Computed values

* non-crystalline InGaZnO<sub>4</sub> formed by cooling at 270 kelvin per picosecond, O atom (bonded to 2 In, 1 Ga and 1 Zn; 2.78 Å from the defect) at an O vacancy holding one H (charge -1; as H on metal; the missing O was bonded to 1 In and 3 Zn; nearest metals In at 1.6 Å, In at 1.8 Å, Zn at 2.0 Å, Zn at 3.6 Å and In at 3.9 Å): LAK on r2SCAN geometries (remark: such values missed their lab check; a learned potential made the glass; metals trap two of the electrons, and in HSE06 such forms are almost never as stable as charge +1; includes a lasting rearrangement of the glass; the sign means little, as η is near 1) ¹⁷O NMR quadrupolar coupling parameter C_Q 3.33 MHz